Compound, Space group, Case, Functional, Remark, "Transverse orbital magnetoresistance Δρ/ρ (averaged over three axes, with field times mean free path at 100 T nm) [%]", "Transverse orbital magnetoresistance Δρ/ρ (averaged over three axes, with field times mean free path at 1000 T nm) [%]", "Longitudinal orbital magnetoresistance Δρ/ρ (averaged over three axes, with field times mean free path at 100 T nm) [%]", "Longitudinal orbital magnetoresistance Δρ/ρ (averaged over three axes, with field times mean free path at 1000 T nm) [%]"
LaCuSi, P63/mmc, r2SCAN structure, HSE06 + Boltzmann transport with a constant mean free path, not checked against measurements, 1.8, 73, 0.38, 6.5
Rh₃Te₄, C2/m, "relaxed using the r2SCAN functional, b the shortest axis and a the longest", r2SCAN+SOC + Boltzmann transport with a constant mean free path, not checked against measurements, 1.3, 43, 0.81, 25
Hf₆PtAl₂, P6̄2m, cell and coordinates from the r²SCAN meta-GGA, PBEsol + Boltzmann transport with a constant mean free path, not checked against measurements, 1.4, 32, 0.85, 17
KSn₂, P6₃/mmc, cell and coordinates from the r²SCAN meta-GGA, HSE06 + Boltzmann transport with a constant mean free path, not checked against measurements, 2.4, 51, 1.0, 17
Mg₃In, P6₃/mmc, cell and coordinates from the r²SCAN meta-GGA, LAK + Boltzmann transport with a constant mean free path, not checked against measurements, 5.0, 86, 2.6, 31
SrNi₂Al₉, P6/mmm, cell and coordinates from the r²SCAN meta-GGA, PBEsol + Boltzmann transport with a constant mean free path, not checked against measurements, 2.0, 55, 0.80, 16
ScRhGe, P6̄2m, cell and coordinates from the r²SCAN meta-GGA, r2SCAN + Boltzmann transport with a constant mean free path, not checked against measurements, 2.1, 69, 1.2, 30
RbIn₄, I4/mmm, cell and coordinates from the r²SCAN meta-GGA, HSE06 + Boltzmann transport with a constant mean free path, not checked against measurements, 3.4, 87, 1.3, 19
MnP-type PdSi, Pnma, "r2SCAN structure, axes b < a < c", LAK + Boltzmann transport with a constant mean free path, not checked against measurements, 1.4, 31, 0.50, 11
CsCl-type LaIn, Pm3̄m, cell and coordinates from the r²SCAN meta-GGA, r2SCAN + Boltzmann transport with a constant mean free path, not checked against measurements; the lattice has imaginary phonons at 295 K in one or more functionals, 0.58, 28, 0.13, 3.2
ScPtP, Pnma, "relaxed using the r2SCAN functional, b the shortest axis and c the longest", r2SCAN + Boltzmann transport with a constant mean free path, "not checked against measurements; its Fermi surface is small, so slight doping could change this greatly", 4.4, 200, 1.4, 33
LiRuIn₂, Fm3̄m, cell and coordinates from the r²SCAN meta-GGA, LAK + Boltzmann transport with a constant mean free path, not checked against measurements, 0.39, 16, 0.22, 7.6
Pd2Sb, Cmc21, "r2SCAN structure, axes a < c < b", LAK + Boltzmann transport with a constant mean free path, not checked against measurements, 2.7, 92, 1.1, 20
L12 NbZn3, Pm-3m, r2SCAN structure, HSE06 + Boltzmann transport with a constant mean free path, not checked against measurements, 0.57, 21, 0.19, 4.6
Y2AlGe3, Pnma, "r2SCAN structure, axes b < a < c", r2SCAN+SOC + Boltzmann transport with a constant mean free path, not checked against measurements, 4.1, 91, 1.0, 15
Ni₃S₂ (nickel subsulfide), R32, cell and coordinates from the r²SCAN meta-GGA, r2SCAN + Boltzmann transport with a constant mean free path, not checked against measurements, 0.34, 17, 0.083, 3.7
cubic Laves phase LaRh₂, -, cell and coordinates from the r²SCAN meta-GGA, PBEsol + Boltzmann transport with a constant mean free path, not checked against measurements, 1.9, 52, 0.58, 9.3
ScCd₃, P6₃/mmc, cell and coordinates from the r²SCAN meta-GGA, PBEsol + Boltzmann transport with a constant mean free path, not checked against measurements, 1.7, 57, 0.62, 14
Mo5SiB2, I4/mcm, r2SCAN structure, LAK + Boltzmann transport with a constant mean free path, not checked against measurements, 4.1, 60, 2.1, 23
hcp zinc, -, cell and coordinates from the r²SCAN meta-GGA, r2SCAN + Boltzmann transport with a constant mean free path, not checked against measurements, 1.6, 33, 0.38, 11
Zr₅Pb₃Te, P6₃/mcm, cell and coordinates from the r²SCAN meta-GGA, r2SCAN + Boltzmann transport with a constant mean free path, not checked against measurements, 3.6, 130, 1.5, 38
Zr₂Al, I4/mcm, cell and coordinates from the r²SCAN meta-GGA, LAK + Boltzmann transport with a constant mean free path, not checked against measurements, 3.0, 56, 1.5, 20
In₃S₄, Fd3̄m, cell and coordinates from the r²SCAN meta-GGA, HSE06 + Boltzmann transport with a constant mean free path, not checked against measurements, 0.27, 12, 0.25, 9.1
InTaS₂, P6̄m2, cell and coordinates from the r²SCAN meta-GGA, r2SCAN + Boltzmann transport with a constant mean free path, not checked against measurements, 1.1, 34, 0.34, 6.6